[HSE06] sinoite (disilicon dinitride oxide), Ti_Si defect, charge -2, spin 1, about C1 symmetry, nucleus: Si with 3 N at 1.64 to 1.76 Å and 1 O at 1.65 Å, 2.98 Å from the atom with the most spin, mean of 2 alike (remark: this charge is never the stable one; the ground state is unsure; the isotropic part lacks core polarization): ²⁹Si isotropic hyperfine coupling constant = -12.6 MHz, anisotropic part b of the silicon-29 hyperfine interaction (where A∥ = a + 2b) = 0.54 MHz
[r²SCAN+rVV10] dimerized Si(100) (2×1) with a monolayer of H, one on each dimer atom, C atom (in C6H19AlN3; bonded to 3 H and N; C-N 1.48 Å; one of 2 alike) of reacted Al(NMe2)3 (turned into C6H19AlN3 (with H from the slab, on Si)), surface concentration Γ = 0.85 nm⁻² (remark: other products may be lower): d_C-H = 1.09 angstrom, height relative to the topmost heavy atom of the surface before adsorption = 2.4 angstrom
[r²SCAN+rVV10] amorphous Al2O3 with 7.2 F per nm², aniline adsorbed, 1.11 nm² cell (remark: not checked against measurements; includes a rearrangement of the surface; one patch of a glass that a learned potential made; the slab has a lower form): adsorption energy for molecular (undissociated) adsorption, negative if favorable = -2.01 eV
[LDA] wurtzite AlN:Mg,Zr (25 cation% Mg, 25 cation% Zr, substituted as whole cation columns along c), variable-cell relaxation to zero stress, Al24Mg12Zr12N48 supercell (remark: the same calculation in r2SCAN+rVV10 missed its lab check): basal-plane high-frequency permittivity ε∞,11, 3 ∥ c = 5.56, ε∞ parallel to c = 5.91
[r²SCAN+rVV10] α-cristobalite SiO2(101) surface with 4.9 single silanols/nm², etch step (*O)3SiBr + H2O(g) → (*O)3Si(OH) + HBr(g) (H2O replacing Br), A_cell = 1.63 nm² (remark: not checked against measurements): E_ads of the reactant (negative if bound) = -0.65 eV, E(separated products) − E(separated reactants) = -0.27 eV, energy change on forming the adsorbed products from the separated reactants = -0.68 eV, desorption energy of the gas-phase product = 0.41 eV
[LDA] monoclinic P21/c ZrO2 doped with 3.12% Ge on the cation sites, cell and ions relaxed to zero stress, single Zr31GeO64 SQS cell (remark: not checked against measurements): E − E_Pca2_1 = -37.1 meV per formula unit
[ωB97M-V//ωB97X-D3(BJ)] Cl⁻ production by DEA to gas-phase MoHCl4 with MoHCl3 as the neutral fragment (remark: not checked against measurements): thermochemical reaction threshold ΔE(0 K) = -1.40 eV
[RPBE on r²SCAN geometries] an extra Li atom in amorphous Ru50Ta50, relaxed from the largest voids, mean over sites (remark: not checked against measurements; a learned potential made the glass; some hops end in hardly any well): transition-state solution energy for the easiest hop, relative to bulk lithium = 1.67 eV